Computed values

BaSc₄SnSbTe₄ in No. 10 by r²SCAN => shear elastic modulus 19 GPa, Young modulus 50 GPa
AcSnGe in No. 74 by r²SCAN => shear elastic modulus 17 GPa, Young modulus 48 GPa
CsHfZrTi₄GaSi₉Te₂ in No. 6 by r2SCAN+rVV10 => shear elastic modulus 74 GPa, Young modulus 178 GPa
CaOsSi₂ in No. 63 by r²SCAN => shear elastic modulus 34 GPa, Young modulus 90.1 GPa
Na₆Ca₄(O₂)(SO₄)₆ in No. 1 by r²SCAN => shear elastic modulus 23 GPa, Young modulus 58 GPa
Lu₂Al₂S₂F₇ in No. 139 by r²SCAN => shear elastic modulus 61 GPa, Young modulus 154 GPa
cubic sodium tungsten bronze (NaWO₃) by r²SCAN => shear elastic modulus 114 GPa, Young modulus 294 GPa
Co₂Pt₃Cd in No. 123 by r²SCAN => shear elastic modulus 70 GPa, Young modulus 189 GPa